When a neutral Ge vacancy in CaRh2Ge2 in I4/mmm (25-atom cell) is calculated with r2SCAN+SOC, the N(E) within ~0.4 eV of E_F is 0.406 states/eV per atom.
We ran GGA-PBEsol on Mg₁₂In₃Bi in P4/mmm (remark: doubtful) and found that its N(E) within ~0.4 eV of E_F is 0.383 states/eV per atom.
We ran MVS on a neutral W-on-Mo antisite in TaNb2W4Mo in Pmmm (32-atom cell) and found that its N(E) within ~0.4 eV of E_F is 0.532 states/eV per atom.
When HfLi₄Hg in C2/m is calculated with HSE, the N(E) within ~0.4 eV of E_F is 0.466 states/eV per atom.
We ran HISS on Si on the Bi site in AuBiOS in Cmme (site fraction 1/8) and found that its N(E) within ~0.4 eV of E_F is 0.081 states/eV per atom.
When a neutral Ca interstitial in Ca6Ag16N in Im-3m (46-atom cell) is calculated with r²SCAN, the N(E) within ~0.4 eV of E_F is 0.358 states/eV per atom.
When Cu on the Mg site in AlB2-type magnesium diboride in P6/mmm (dopant: Cu, 6.25%) is calculated with SCAN+rVV10, the N(E) within ~0.4 eV of E_F is 0.218 states/eV per atom.
When Zn on the Mg site (4-fold site) in Mg₂ScCu in P4mm (dopant: Zn, 25%) is calculated with rSCAN, the N(E) within ~0.4 eV of E_F is 0.543 states/eV per atom.
We ran r²SCAN on a neutral vacancy on the Co sublattice in LaCo₂B₂ in I4/mmm (cell size N_atoms = 25) and found that its N(E) within ~0.4 eV of E_F is 0.490 states/eV per atom.
When Br on the N site in WC-type molybdenum mononitride (dopant: Br, 12.5%) is calculated with GGA-PBEsol, the N(E) within ~0.4 eV of E_F is 0.440 states/eV per atom.
We ran HSE on a neutral Sb vacancy in Sc4SnC2Sb in P-6m2 (32-atom cell) and found that its N(E) within ~0.4 eV of E_F is 0.291 states/eV per atom.
When Hf4C3S in R-3m is calculated with rev-vdW-DF2, the N(E) within ~0.4 eV of E_F is 0.316 states/eV per atom.
When BaSrHfNbO₆ in F-43m is calculated with HISS (remark: doubtful), the N(E) within ~0.4 eV of E_F is 0.201 states/eV per atom.
When Ba2Pt5Au5 in Pmmm is calculated with AM05, the N(E) within ~0.4 eV of E_F is 0.483 states/eV per atom.
When Cu on the Ti site (site 2 of 2) in γ-trititanium pentoxide in C2/c (site fraction 1/12) is calculated with GFN1-xTB (tight binding), the N(E) within ~0.4 eV of E_F is 1.105 states/eV per atom.
When Ge on the Ga site in Ti₂Ru₃Ga in P-3m1 (site fraction 1/6) is calculated with rev-vdW-DF2, the N(E) within ~0.4 eV of E_F is 0.515 states/eV per atom.